DFT-r2SCAN run on N on O's site in amorphous In-Ga oxide (In:Ga = 2:1), at an O site originally bonded to Ga at 1.90 Å, In at 2.03 Å, In at 2.18 Å (remark: a learned potential made the glass; not checked against measurements, and a related check on crystals missed; a single hole may be bound too weakly; one site in one model) finished: transition level ε(1+/0) measured down from the CBM = 0.09 eV, transition level ε(0/1−) measured down from the CBM = -0.14 eV, transition level ε(1+/0) measured from the VBM = 1.28 eV, transition level ε(0/1−) measured from the VBM = 1.52 eV
HSE06 (relaxed in HSE06) run on substitutional nitrogen impurity (N_O) in an amorphous oxide of Ga and Zn in the atomic ratio 2:1, at an O site originally bonded to Ga at 1.87 Å, Ga at 1.90 Å, Ga at 1.94 Å (remark: a learned potential made the glass; not checked against measurements, and a related check on crystals missed; one site in one model) finished: transition level ε(1+/0) measured down from the CBM = 2.04 eV, transition level ε(0/1−) measured down from the CBM = 1.56 eV, transition level ε(1+/1−) measured from the VBM = 1.51 eV, transition level ε(1+/0) measured from the VBM = 1.27 eV, transition level ε(0/1−) measured from the VBM = 1.74 eV
HSE06 (relaxed in HSE06) run on vacant O site in amorphous InGaZnO4 (270 K/ps quench), mean over sites (remark: a learned potential made the glass; not checked against measurements; the RPA puts such levels lower in energy; some of its traps are shallow in r2SCAN, and may ionise in a larger cell) finished: depth of the ε(+2/0) transition level below the CBM, after any downhill hop at each charge = -0.13 eV
DD-PBE0 run on F on O's site in amorphous In-Zn oxide (In:Zn = 1:1), mean over sites (remark: a learned potential made the glass; not checked against measurements; some sites trap no further electrons; some of its traps are shallow in r2SCAN, and may ionise in a larger cell) finished: transition level ε(1+/1−) measured down from the CBM = -0.84 eV
DFT-r2SCAN run on O_i defect in amorphous In-Ga oxide, cation ratio In:Ga = 3:1, at a site where it rests at charge 0 as a peroxide ion, with O bonded to In at 2.11 Å, In at 2.13 Å, and O bonded to In at 2.12 Å, Ga at 2.14 Å (remark: a learned potential made the glass; not checked against measurements, and a related check on crystals missed; a single hole may be bound too weakly; one site in one model) finished: transition level ε(1−/2−) measured down from the CBM = 0.79 eV, transition level ε(1−/2−) measured from the VBM = 0.51 eV
DFT-r2SCAN run on N on O's site in amorphous In-Ga oxide (In:Ga = 1:2), at an O site originally bonded to Ga at 1.84 Å, In at 2.11 Å, In at 2.19 Å (remark: a learned potential made the glass; not checked against measurements, and a related check on crystals missed; a single hole may be bound too weakly; one site in one model) finished: transition level ε(0/1−) measured down from the CBM = 0.73 eV, transition level ε(0/1−) measured from the VBM = 1.26 eV
HISS run on an interstitial O2 molecule in amorphous In-Ga-Zn oxide (In:Ga:Zn = 5:1:6), at a site beside a void where it rests at charge 0 as a triplet O2 molecule, with O bonded to no metal, and O bonded to no metal (remark: a learned potential made the glass; not checked against measurements, and a related check on crystals missed; one site in one model; includes a lasting rearrangement of the glass) finished: transition level ε(0/2−) measured down from the CBM = 1.02 eV, transition level ε(1−/2−) measured down from the CBM = 0.71 eV
DFT-HSE06 run on nitrogen substituting for oxygen in amorphous indium gallium zinc oxide (In:Ga:Zn = 1:3:2), at an O site originally bonded to Ga at 1.84 Å, Ga at 1.85 Å, Zn at 1.99 Å (remark: a learned potential made the glass; not checked against measurements, and a related check on crystals missed; a single hole may be bound too weakly; one site in one model) finished: transition level ε(1+/0) measured down from the CBM = 1.17 eV, transition level ε(0/1−) measured down from the CBM = 0.95 eV, transition level ε(1+/0) measured from the VBM = 1.67 eV, transition level ε(0/1−) measured from the VBM = 1.88 eV
DFT-r2SCAN run on amorphous indium gallium zinc oxide (In:Ga:Zn = 1:4:1 in atomic ratio) with interstitial hydrogen, 174-atom sample no. 4 (remark: a learned potential made the glass; not checked against measurements; the RPA puts such levels lower in energy) finished: charge transition level ε(+1/-1) below the CBM using the lowest-energy site of each charge state (-1 state restricted to the hydride) = -0.98 eV, (+1/-1) charge transition level below the conduction band minimum, between the most stable site of each charge state = -0.57 eV
DFT-r2SCAN run on substitutional nitrogen impurity (N_O) in an amorphous oxide of In and Zn in the atomic ratio 2:1, at an O site originally bonded to Zn at 1.87 Å, In at 2.04 Å, Zn at 2.05 Å (remark: a learned potential made the glass; not checked against measurements, and a related check on crystals missed; a single hole may be bound too weakly; one site in one model; in a larger cell the conduction band may take its electrons) finished: transition level ε(1+/0) measured down from the CBM = 0.27 eV, transition level ε(0/1−) measured down from the CBM = -0.17 eV, transition level ε(1+/0) measured from the VBM = 0.51 eV, transition level ε(0/1−) measured from the VBM = 0.95 eV
DD-PBE0 run on amorphous indium gallium zinc oxide (In:Ga:Zn = 10:1:1 in atomic ratio) with interstitial oxygen, at a site where it rests at charge 0 as a peroxide ion, with O bonded to In at 2.12 Å, Ga at 2.15 Å, and O bonded to In at 2.17 Å, In at 2.18 Å (remark: a learned potential made the glass; not checked against measurements, and a related check on crystals missed; a single hole may be bound too weakly; one site in one model; a lower form of another sort isn't counted) finished: transition level ε(0/1−) measured down from the CBM = 0.58 eV, transition level ε(1−/2−) measured down from the CBM = 1.29 eV, transition level ε(0/1−) measured from the VBM = 2.12 eV, transition level ε(1−/2−) measured from the VBM = 1.41 eV